DFT results

r2SCAN with HSE06 band edges predicts that a palladium vacancy in BaPd(SO$_4$)$_2$ (C2/m) (remark: further charges may be stable) has an unpaired electron number in the q = -1 state of 1 and an unpaired electron number in the q = -2 state of 0.00.

DD-RSH-CAM gives substitutional nitrogen on the sulfur site in La$_3$CuO$_2$S$_3$ (Pnma) (site 4c at 0.09 0.25 0.43) a trap level E$_t$ − E$_v$ (0/−) of 0.79 eV and a trap depth E$_c$ − E$_t$ (0/−) of 1.36 eV.

r2SCAN predicts that a (101)-oriented SrPdGe$_2$Si surface (I4mm) (terminated by Ge over Pd and, on the other side, terminated by Sr over Ge) has an average surface energy of the two slab faces of 0.96 J m-2 and an average tensile surface stress (τ$_{11}$ + τ$_{22}$)/2 of 1.2 N/m.

r2SCAN with HSE06 band edges predicts that interstitial hydrogen in MgCdO$_2$ (Cm) (in the growth that favours it most) has a formation energy at the VBM for charge state +1 of -1.41 eV and a formation energy at the VBM for charge state 0 of 0.95 eV.

r2SCAN predicts that a (110)-oriented Pr$_2$Pd$_2$In surface (P4/mbm) (terminated by a half-occupied layer of In over Pr) has a work function φ of 3.58 eV.

HSE06 gives a (0001)-oriented calcium nitride bromide surface (R$\bar{3}$m) (terminated by a half-occupied layer of Br over Ca, from the bulk band edges) an IP of 6.23 eV.

r2SCAN predicts that the (111) surface of CoIn3 (P42/mnm) (ending in half a plane of In over In) has a direction-averaged surface stress (tensile positive) of 1.7 N/m.

r2SCAN+rVV10 with HSE06 band edges gives F vacancy in AgC6F5 (Cmcm) (site 8g at 0.24 0.16 0.25, in the growth that favours it most) (remark: further charges may be stable) a formation energy at the VBM for charge state +1 of 1.80 eV, a formation energy at the VBM for charge state 0 of 1.89 eV and a formation energy at the VBM for charge state -1 of 4.73 eV.

DD-RSH-CAM predicts that an oxygen vacancy in lanthanum copper oxysulfide (P4/nmm) (remark: further charges may be stable) has a trap level E$_t$ − E$_v$ (2+/+) of 1.55 eV, a trap depth E$_c$ − E$_t$ (2+/+) of 1.99 eV, a trap level E$_t$ − E$_v$ (+/0) of 2.51 eV and a trap depth E$_c$ − E$_t$ (+/0) of 1.04 eV.

r2SCAN predicts that the (001) facet of Zn$_2$MoO$_4$(SeO$_3$) (P2$_1$) (terminated by OSe over 2 O, from the bulk band edges) has an IP of 7.53 eV.

r2SCAN predicts that a randomly mixed alloy of Sr$_{0.75}$La$_{0.25}$Rh$_2$Ge$_2$ (I4/mmm) has a cell volume per atom of 18.9 Å^3/atom.

r2SCAN predicts that the (001) surface of Y2Co2In (Cmmm) (ending in half a plane of Y over Co2In) has a surface formation energy of 1.55 J m-2.

r2SCAN predicts that Y6Al2O (Fm-3m) has a closest Y–O contact distance of 2.37 Å and a closest Y–Al contact distance of 3.38 Å.

r2SCAN with HSE06 band edges predicts that substitutional magnesium on the copper site in Cu$_3$VTe$_3$S (R3m) (remark: further charges may be stable) has an unpaired electron number in the q = +1 state of 0.00 and an unpaired electron number in the q = 0 state of 1.

r2SCAN with HSE06 band edges gives a germanium vacancy in lithium orthogermanate (Cmcm) (remark: further charges may be stable) a trap level E$_t$ − E$_v$ (0/−) of 2.13 eV, a trap depth E$_c$ − E$_t$ (0/−) of 4.06 eV, a trap level E$_t$ − E$_v$ (−/2−) of 3.40 eV, a trap depth E$_c$ − E$_t$ (−/2−) of 2.79 eV, a trap level E$_t$ − E$_v$ (2−/3−) of 3.99 eV and a trap depth E$_c$ − E$_t$ (2−/3−) of 2.20 eV.

r2SCAN+rVV10 with HSE06 band edges predicts that Mg on In's site in Ba2InSbSe5 (Cmc21) (remark: By its imaginary polar vibration the perfect crystal would distort at 0 K, and these numbers are for the undistorted form) has a trap level E$_t$ − E$_v$ (0/−) of 0.01 eV and a trap depth E$_c$ − E$_t$ (0/−) of 1.47 eV.